First-principles data

| Crystal | Space group | Case | Theory | Remark | Result |
|---|---|---|---|---|---|
| SrAgSCl | P4/nmm, tetragonal | [001] axis strained uniaxially by -1.2% | PBEsol | doubtful | ε_∞ (isotropic average) 5.954; isotropically averaged refractive index n(λ → ∞) 2.440 |
| TlSbTeO₆ | P312, trigonal | (0001) in-plane biaxial strain of +2%, no out-of-plane cell relaxation | PBEsol | without LO-TO splitting | highest phonon wavenumber at q = 0 (without LO–TO splitting) 625 1/cm |
| Li₃H₃P₂ | Pm, monoclinic | - | r2SCAN | - | hole effective mass m_h* harmonically averaged over directions 0.694 m0 |
| TaHfMo₂P₄ | Amm2, orthorhombic | - | PET-OMat-S (machine-learned potential) | - | volume 15.7 Å3/atom |